Calculated properties

Hf5Hg4Al (space group No. 123) by HSE06 -> density of states within about 0.2 eV of the Fermi energy 0.685 states/eV per atom
ZnZrPd2 (space group No. 194) by r2SCAN -> density of states within about 0.2 eV of the Fermi energy 0.507 states/eV per atom, polycrystalline shear modulus in the Voigt-Reuss-Hill approximation 44.85 GPa, Young's modulus E in the Hill approximation 122.6 GPa, stiffness matrix element C11 219.9 GPa, stiffness matrix element C12 131.5 GPa, stiffness matrix element C13 108.6 GPa
TiNi3 (space group No. 59), under an applied pressure of 10 GPa by LAK (remark: doubtful: the average over energy may be far from the value at the Fermi level itself, and can even change the other way) -> density of states within about 0.2 eV of the Fermi energy 0.424 states/eV per atom
Ag2CuIn4 (space group No. 12), under an applied pressure of 1 GPa by vdW-DF2 -> density of states within about 0.2 eV of the Fermi energy 0.378 states/eV per atom
Ag5Si (space group C2/m) by PBEsol -> density of states within about 0.2 eV of the Fermi energy 0.256 states/eV per atom
ReGe (space group No. 198) by HSE06 -> density of states within about 0.2 eV of the Fermi energy 0.457 states/eV per atom
TiAl3-type Pd3In (space group I4/mmm), -2% biaxial strain in the (001) plane by MS2 -> density of states within about 0.2 eV of the Fermi energy 0.543 states/eV per atom, average band velocity magnitude at EF 5.219 10⁵ m/s
HfZrAl (space group No. 194) by r2SCAN -> density of states within about 0.2 eV of the Fermi energy 0.869 states/eV per atom, polycrystalline shear modulus in the Voigt-Reuss-Hill approximation 62.98 GPa, Young's modulus E in the Hill approximation 159.2 GPa, stiffness matrix element C11 199.7 GPa, stiffness matrix element C12 95.86 GPa, stiffness matrix element C13 55.69 GPa
Al4N3As (space group No. 8) by MS-B86bl -> density of states within about 0.2 eV of the Fermi energy 0.049 states/eV per atom
Mo4Cu3 (space group No. 69) by BEEF-vdW -> density of states within about 0.2 eV of the Fermi energy 0.646 states/eV per atom
Mn6BSi2 (space group No. 189), FM ordering by rMS-RPBEl -> density of states within about 0.2 eV of the Fermi energy 0.551 states/eV per atom, spin polarization P close to the Fermi level 28.41 %, highest spin moment of any atom 2.848 μB
Y3LuTe2SeS (space group No. 6) by PBEsol -> density of states within about 0.2 eV of the Fermi energy 0.358 states/eV per atom
Hf5Pd (space group Cmmm) by rSCAN -> density of states within about 0.2 eV of the Fermi energy 1.097 states/eV per atom
scandium phosphide (space group No. 194) by HSE06 -> density of states within about 0.2 eV of the Fermi energy 0.085 states/eV per atom
Mn2IrCo2PdGa2 (space group No. 115), under an applied pressure of 4 GPa by LDA -> density of states within about 0.2 eV of the Fermi energy 0.469 states/eV per atom, spin polarization P close to the Fermi level 37.69 %, highest spin moment of any atom 3.103 μB
rock-salt tantalum carbide, under uniaxial strain of +1.6% in the [110] direction, other dimensions fixed by r2SCAN -> density of states within about 0.2 eV of the Fermi energy 0.301 states/eV per atom, average band velocity magnitude at EF 9.976 10⁵ m/s, total energy per atom referenced to zero strain 5.546 meV atom⁻¹, uniaxial normal stress (compression negative) 9.870 GPa
rock-salt mercury sulfide by r²SCAN+D3(BJ) -> density of states within about 0.2 eV of the Fermi energy 0.430 states/eV per atom, average band velocity magnitude at EF 5.320 10⁵ m/s
HfWTi2Si4 (space group No. 25), under an applied pressure of 12 GPa by TPSS -> density of states within about 0.2 eV of the Fermi energy 0.429 states/eV per atom
TbPdC2 (space group No. 38), using the TbNiC2 cell parameters by PBEsol -> density of states within about 0.2 eV of the Fermi energy 1.799 states/eV per atom, average band velocity magnitude at EF 0.734 10⁵ m/s, spin polarization P close to the Fermi level -87.03 %, highest spin moment of any atom 5.796 μB
Mg2PdH4 (space group No. 139) by SOGGA11 -> density of states within about 0.2 eV of the Fermi energy 0.125 states/eV per atom, polycrystalline shear modulus in the Voigt-Reuss-Hill approximation 38.87 GPa, Young's modulus E in the Hill approximation 97.80 GPa, stiffness matrix element C11 111.1 GPa, stiffness matrix element C12 58.46 GPa, stiffness matrix element C13 26.46 GPa
Ta5Ir4Pd (space group No. 123) by LDA -> density of states within about 0.2 eV of the Fermi energy 0.736 states/eV per atom
Mo4AuGeC2 (space group No. 187) by PBEsol -> density of states within about 0.2 eV of the Fermi energy 0.572 states/eV per atom, polycrystalline shear modulus in the Voigt-Reuss-Hill approximation 83.93 GPa, Young's modulus E in the Hill approximation 224.9 GPa, stiffness matrix element C11 348.2 GPa, stiffness matrix element C12 146.3 GPa, stiffness matrix element C13 194.7 GPa
XA-type Fe2CoSi, (001)-plane biaxial strain: +1% by HSE12s (remark: doubtful: the run may have ended in a false, metastable or unconverged electronic or spin state) -> density of states within about 0.2 eV of the Fermi energy 0.432 states/eV per atom, spin polarization P close to the Fermi level -53.76 %, highest spin moment of any atom 3.176 μB
TiNb5Al2 (space group P-4m2) by PBEsol -> density of states within about 0.2 eV of the Fermi energy 1.503 states/eV per atom
Sc2CuGeO5 (space group No. 156) by LDA -> density of states within about 0.2 eV of the Fermi energy 0.488 states/eV per atom, highest spin moment of any atom 0.027 μB
Pt2NiAl3 (space group No. 115), under an applied pressure of 4 GPa by v2-sregTM -> density of states within about 0.2 eV of the Fermi energy 0.487 states/eV per atom
FeI4 (space group No. 121) by rVV10 -> density of states within about 0.2 eV of the Fermi energy 0.732 states/eV per atom, spin polarization P close to the Fermi level 93.10 %, highest spin moment of any atom 3.230 μB
BaLaTi2O6 (space group No. 123) by v2-sregTM -> density of states within about 0.2 eV of the Fermi energy 0.275 states/eV per atom
CrRu2 (space group No. 12) by rMGGAC -> density of states within about 0.2 eV of the Fermi energy 0.994 states/eV per atom
CdAl2HfO6 (space group No. 187) by LDA -> density of states within about 0.2 eV of the Fermi energy 0.096 states/eV per atom
Ti5Pd (space group P4/mmm), +1.6% uniaxial strain along [001], other dimensions held by vdW-DF3-opt2 -> density of states within about 0.2 eV of the Fermi energy 1.299 states/eV per atom
CaCoGe (space group P4/nmm), at 6 GPa by PBEsol -> density of states within about 0.2 eV of the Fermi energy 0.638 states/eV per atom, polycrystalline shear modulus in the Voigt-Reuss-Hill approximation 51.84 GPa, Young's modulus E in the Hill approximation 132.8 GPa, stiffness matrix element C11 184.1 GPa, stiffness matrix element C12 67.05 GPa, stiffness matrix element C13 71.14 GPa